- PaZr2 (P-6m2): r2SCAN+rVV10 magnetic moment 0.25 Bohr magnetons per atom
- beta-O7V2Zn2 (C2/m, monoclinic): r2SCAN+rVV10 magnetic moment 0.00 Bohr magnetons per atom
- SmAgSi (P-62m): r2SCAN (remark: 4f moments left out) magnetic moment 0.00 Bohr magnetons per atom
- Mg14ZrCd intermetallic (P-6m2, hexagonal): r2SCAN magnetic moment 0.00 Bohr magnetons per atom
- lithium calcium titanium oxide (Li2CaTiO4) (I-42m, tetragonal): r2SCAN magnetic moment 0.00 Bohr magnetons per atom
- sodium gallium germanide (NaGa2Ge2) (Imm2, orthorhombic): r2SCAN+rVV10 magnetic moment 0.00 Bohr magnetons per atom
- LaCo4B (P6/mmm): r2SCAN magnetic moment 0.71 Bohr magnetons per atom; vs experimental value: saturation moment per atom = 0.533 μB (CeCo4B type)
- Ba2RhAg intermetallic (P6_3/mmc, hexagonal): vdW-DF-cx magnetic moment 0.00 Bohr magnetons per atom